Computed values

We ran DFT (r2SCAN) on Sc₅Ta (Amm2) and found that its average Ta Bader charge is -2.79 e.
We ran DFT (r2SCAN) on Ba₂CeThO₆ (P2₁/c) and found that its atomic volume is 17.7 Å³/atom.
When Mg₈RuPd₂ (Immm) is calculated with DFT (r2SCAN), the imaginary part of the interband dielectric function at 3 eV is 9.5 and the imaginary part of the interband dielectric function at 5 eV is 4.0.
When Ba₁₃Nb₁₄O₄₂ (P1̄) is calculated with DFT (r2SCAN), the formation enthalpy is -3.12 eV/atom.